Calculated properties

the reactant complex of the gas-phase protolysis Ga(C2H5)F2 + HF → GaF3 + C2H6, singlet
functional: ωB97X-D3(BJ)
d(Ga–C) for the bond broken by the reaction: 1.94 Å
Mayer bond order of the Ga–C bond broken in the reaction: 1.05
d(H–F) for the bond broken by the reaction: 0.97 Å
Mayer bond order of the H–F bond broken in the reaction: 0.83
Ga–F separation for the bond created by the reaction: 2.22 Å
gallium-fluorine bond order from Mayer analysis for the bond that the reaction forms: 0.26